Calculated properties

- Ti₂CN (No. 141), boron interstitial defect (Bᵢ), most stable site, B next to 1 N and 2 C and 1 Ti, B taken from B2H6 with release of H2: r²SCAN (remark: not checked against measurements) solution energy E_sol excluding zero-point energy 3.87 eV, solution energy E_sol including zero-point energy 3.58 eV
- Ni₃Si (No. 221), rhodium substituting for nickel (RhNi): PBEsol on r2SCAN geometries (remark: not checked against measurements) Rh impurity formation energy, referenced to bulk Rh and bulk Ni 0.29 eV
- an extra Zn atom in amorphous La2Si2O7, charge +2, Fermi level at mid-gap, mean over cells' lowest sites: PBEsol on r2SCAN geometries (remark: not checked against measurements; a learned potential made the glass) solution energy with respect to elemental bulk Zn -0.42 eV, solution energy relative to a free Zn atom -2.00 eV
- Ni atom inserted into amorphous Hf₂Si₂O₅N₂, defect charge +1, EF at mid-gap, mean over cells (lowest-energy site in each): r²SCAN (remark: not checked against measurements; a learned potential made the glass) solution energy with respect to elemental bulk Ni 1.24 eV, solution energy relative to a free Ni atom -3.35 eV
- ScAl (No. 221), helium trapped by the scandium vacancy, He adjacent to 8 Al and 6 Sc, E_f(vacancy) included, reference states: He gas for the solute, pure Sc for the removed atom: RPBE on rescaled r2SCAN geometries (remark: not checked against measurements) solution energy E_sol excluding zero-point energy 2.29 eV, impurity solution energy after r2SCAN zero-point correction 2.37 eV
- Nb4N3 (I4/mmm), F trapped at a vacancy of Nb, the lowest of the inequivalent Nb sites, F next to 5 Nb and 12 N, including the vacancy's formation, F taken from HF with release of H2, removed Nb referred to the pure element: PBEsol on rescaled r2SCAN geometries (remark: not checked against measurements) solution energy E_sol excluding zero-point energy 2.10 eV, impurity solution energy after r2SCAN zero-point correction 2.03 eV
- CoSi2 (Fm-3m), interstitial Ga: RPBE on r2SCAN geometries (remark: not checked against measurements; a lower, disordered structure isn't counted; it pushes an atom of Co off its site) Ga defect formation energy (reference: elemental bulk Ga) 1.73 eV
- MoP (No. 187), boron trapped by the phosphorus vacancy, 6 Mo around B, vacancy creation plus B insertion, α-boron and elemental P reservoirs: PBEsol on rescaled r2SCAN geometries (remark: not checked against measurements) solution energy E_sol excluding zero-point energy 1.21 eV